At the ωB97M-V//PBE0-D3(BJ) level, the gas-phase reaction [Ti(OMe)4]2 → 2 Ti(OMe)4 (remark: not checked against measurements) shows a Δ_dissH(298 K) of 106.8 kJ mol⁻¹, a ΔG (298 K, 1 bar) of 35 kJ mol⁻¹, a ΔG (500 K, 1 bar) of -8 kJ mol⁻¹ and a ΔG (700 K, 1 bar) of -47 kJ mol⁻¹.
According to LAK on r2SCAN geometries, an O atom (neighbours Ga at 1.85 Å (which has 3 O), Ga at 1.85 Å (4 O), Zn at 2.05 Å (4 O); 2.96 Å from the defect) at an O vacancy (charge +1; the missing O was bonded to 2 Ga and 2 Zn; nearest metals Ga at 1.8 Å, Zn at 1.9 Å, Ga at 2.4 Å, Zn at 2.4 Å and Ga at 3.5 Å) in amorphous indium gallium zinc oxide with an atomic ratio of In:Ga:Zn = 1:3:6 (remark: a learned potential made the glass; this form is never the stable one in HSE06) has a s-projected atomic spin population (PAW sphere) of 0.006 electrons and an α minus β p-electron population in the atom's PAW sphere of 0.061 electrons.
At the HSE06 (partly with r2SCAN force constants) + T-matrix and Boltzmann transport level, a Ga-on-Zr substitution (Ga(Zr)) in m-ZrO2 (charge -1, no free-carrier scattering, 1e20 defects/cm³, averaged over directions) (remark: the same calculation in r2SCAN missed its lab check on dopants that give free carriers; the host's anharmonic force constants fit less well than usual) shows a lattice thermal conductivity at 300 K with defect scattering from the mass difference only of 11.0 W/(m K).
At the PBEsol level, Hf0.5Zr0.5O2 + 6.25 at.% Ti (cation basis), orthorhombic Pbca, antipolar (clamped to the polar phase's (111) plane at +1% biaxial strain, in its own lowest orientation, one quasi-random Hf15Zr15Ti2O64 cell) (remark: not checked against measurements) shows a pseudocubic short-axis length of 5.016 angstrom, a length of the middle pseudocubic axis of 5.064 angstrom and a longest pseudocubic lattice parameter of 5.245 angstrom.
At the r2SCAN level, off-center C on the Al site in cubic Al2Pt (Fm-3m, cubic) (remark: not checked against measurements) shows a relative formation energy of C (most stable site = 0) under extreme Pt-rich conditions, at which a native defect forms at no energy cost of 2.00 eV, a relative formation energy of C (most stable site = 0) under extreme Al-rich conditions, at which a native defect forms at no energy cost of 4.22 eV and a relative formation energy of C (most stable site = 0) at chemical potentials midway between the two limits of 3.11 eV.
According to LAK on r2SCAN geometries, a Ga atom (bonded to 4 O; 2.99 Å from the defect) at an O vacancy holding one H (charge +1; as H on metal; the missing O was bonded to 1 In and 2 Ga; nearest metals Ga at 1.8 Å, In at 2.0 Å, Ga at 2.7 Å, Ga at 3.0 Å and In at 3.2 Å) in amorphous In-Ga-O with In:Ga = 1:1 (remark: such values missed their lab check; a learned potential made the glass) has a ⁷¹Ga C_Q of 10.0 MHz.
According to HSE06+D3(BJ)//r2SCAN+rVV10, a 2-atom Ta cluster adsorbed on Si(111) whose top Si atoms each carry one CH3 (unreacted with the surface) (remark: the same calculation in r2SCAN+rVV10 missed its lab check; may include a change of the surface itself; rests on an intact structure that is metastable against reacting with the surface; a lower structure may have been missed) has an energy of the heaped or upright form less the flat-lying form of -0.45 eV.
At the B2GP-PLYP-D3(BJ)//ωB97X-D3(BJ) level, the gas-phase dissociative electron attachment e⁻ + FeCpCl(CO)2 → FeCpCl(CO)⁻ + CO (remark: not checked against measurements; a ground state's spin is unsure; spin-contaminated) shows a thermochemical threshold at 0 K of 0.21 eV.
According to r2SCAN, Pd5Pb3 (C2/c) (r2SCAN structure, axes c < b < a) has a ⟨v_F⟩ of 4.26 ×10⁵ m/s.
According to ωB97X-D3(BJ), gaseous TaS2⁺ (singlet, cation of: tantalum disulfide) has a charge on the Ta atom from Hirshfeld population analysis (HPA) of 1.06 e and a charge on each sulfur atom by Hirshfeld partitioning of -0.03 e.
According to harmonic transition-state theory on rev-vdW-DF2, SiF2* → SiF* + F* on Mo(110) already carrying 10.7 × 10¹⁴ O adatoms/cm² (1.12 nm² cell) (remark: this method missed its lab check on clean surfaces' barriers; the layer rearranges into a higher form than its reference, and a lower one may exist; the layer has a lower arrangement that the search missed) has a log10 k_f(200 °C) in s⁻¹ of 4.5, a log10 k_f(300 °C) in s⁻¹ of 5.9 and a log10 k_f(400 °C) in s⁻¹ of 6.9.
At the binary-encounter-Bethe (BEB) theory on Hartree-Fock orbitals with an ωB97M-V threshold level, gaseous ZrCl3(OSiMe3) (name: trichloro(trimethylsiloxo)zirconium) (remark: not checked against measurements; Hartree-Fock's electronic state may differ from DFT's) shows a total cross section for ionization by electron impact at 100 eV of 24.3 Å², a total cross section for ionization by electron impact at 200 eV of 19.2 Å², a total cross section for ionization by electron impact at 500 eV of 11.2 Å² and a total cross section for ionization by electron impact at 1000 eV of 6.80 Å².
At the PBEsol ΔSCF on r2SCAN geometries level, an Ag-on-Ga substitution (Ag(Ga)) in monoclinic ZnGaInO4 (P2/m, monoclinic) (Ga and Zn ordered in rows, charge -2, atom: Ga with 5 O at 1.87 to 1.99 Å, 3.2 Å from the defect) (remark: such values missed their lab check, which had only other elements) shows a ΔBE(Ga 2p) vs. defect-free bulk of -1.02 eV.
At the optB88-vdW//rev-vdW-DF2 level, hydrogen transfer from adsorbed Ta(NH2)Cl to the N-terminated ε-TaN(10-11) surface to form adsorbed Ta(NH)Cl (remark: this method puts whole depositions too far uphill) shows a surface reaction energy ΔE, each adsorbate in its own cell of -1.05 eV.
According to r2SCAN+rVV10//rev-vdW-DF2, CH3NH2(a) → CH3NH(a) + H(a) on Al3Sc(111)-Al/Sc (remark: the same calculation in rev-vdW-DF2 missed its lab check) has an energy barrier for the surface reaction from the adsorbed initial state of 1.28 eV and an E_a,app (from the gas-phase reactant) of 0.05 eV.
According to r2SCAN-D4/SMD//B3LYP-D4, the aqueous cleavage of the Zr-O bond of ZrF3-OZr(OH)3 (a cluster model of ZrO2) by H3PO4 (3 further explicit waters, etchant at 1 mol/L, a path on which the metal first binds the new group) (remark: this method missed its lab check; includes the metal's uptake of water; the metal may hold too few waters; forms with a further bridge, which can be much lower, were left out) has a third-intermediate free energy relative to infinitely separated reactants (non-water ligand added to the metal, bond still intact, T = 25 °C) of -137.2 kJ mol⁻¹, a free energy of the Zr–O bond-breaking transition state TS4 relative to the isolated reactants at 25 °C of -78.8 kJ mol⁻¹ and a ΔG_PC relative to isolated reactants (T = 25 °C) of -89.3 kJ mol⁻¹.
At the HSE06 level, an O atom (bonded to 2 Si at 1.62 Å with an angle of 147°; 3.4 Å from the defect's centre; 2.5 Å into the amorphous SiO2 from the Si/SiO2 interface at the channel's upper face) at a Si dangling bond (backed by two Si and one O) with added CH3 (charge 0; 0.2 Å into the amorphous SiO2 from the Si/SiO2 interface at the channel's upper face) in a stack of HfO2 on Si(001) with an interfacial SiO2 layer (remark: one small model of the interface) shows a ground-state intrinsic atomic orbital charge q_IAO of O of -0.92 e.
At the r2SCAN+rVV10//rev-vdW-DF2 level, the reaction C2H2* → 2 CH* on Ir(111) precovered with 15.5 Zn per nm² (1.03 nm² cell) (remark: not checked against measurements) shows a surface reaction energy ΔE, each adsorbate in its own cell of 1.92 eV.
At the ωB97M-V/SMD//B3LYP-D4 with no outer waters level, aqueous C6H22N4⁴⁺ (singlet, protonated at amine N ×4; ligand, in any protonation state: triethylenetetramine) shows a partial charge on the most negative donor atom from intrinsic atomic orbital analysis of -0.46 e and a net atomic charge of the most positive H from IAO population analysis of 0.400 e.
At the PBE0-D3(BJ) level, the gas-phase reaction SbH2(vinyl) → SbH3 + C2H2 (remark: not checked against measurements) shows an enthalpy of reaction at 298 K of 167.8 kJ mol⁻¹ and a reaction entropy at 298 K and 1 bar of 127 J/(mol K).
At the B3LYP-D4/C-PCM level, the first intermediate in the aqueous cleavage of the Al-O bond of [Al(OH)3-OSi(OH)3]⁻ (a cluster model of a silicate of Al) by H2O2 (keeping its O-O bond) (3 further explicit waters, etchant at 1 mol/L, a path on which the metal first binds the new group; at this point: with the bond whole and a new group other than water on the metal) shows an internuclear distance of the scissile Al–O bond to the leaving group of 1.746 angstrom.
According to HISS, a Si dangling bond (backed by two Si and one O) with B in place of the Si near the interface of Al2O3 on Si(001) (0.6 Å into the Si from interface 2, the lower (001) face of Si against Al2O3) (remark: one site in one model; shallow levels aren't counted) has a charge state stable for all Fermi levels in the Si band gap of 0.00 e.
According to r2SCAN ΔSCF on HSE06 geometries, an O atom (bonded to 3 Hf at 2.04 to 2.19 Å; 1.8 Å into the orthorhombic HfO2 from the interface) in a stack of amorphous SiO2 with an orthorhombic HfO2(100) overlayer (remark: atoms' shifts narrowly missed their lab check; one small model of the interface) has an O 1s photoelectron peak shift in binding energy, zeroed at the mean line within the orthorhombic HfO2 film of -0.07 eV.
At the r2SCAN-D4//PBE0-D3(BJ) level, the gas-phase reaction Nb((CH3)3CN)(N(CH3)2)3 → Nb(N(CH3)2)3 + (CH3)3CN (remark: not checked against measurements; a species has a lower, rearranged form) shows an enthalpy of reaction at 298 K of 526.6 kJ mol⁻¹.